Computed values

amorphous InGaZnO4 with a low mass density of 5.24 g cm⁻³, O atom (bonded to 2 Ga and 1 Zn; 2.88 Å from the defect) at interstitial H (charge -1; as a hydroxyl; nearest metals In at 2.6 Å, Zn at 2.6 Å, Ga at 3.0 Å, Ga at 3.0 Å and Ga at 3.1 Å) / r2SCAN (remark: such values missed their lab check; a learned potential made the glass; metals trap two of the electrons, and in HSE06 such forms are almost never as stable as charge +1) / quadrupole coupling C_Q of ¹⁷O: 4.89 MHz / field-gradient asymmetry η: 0.81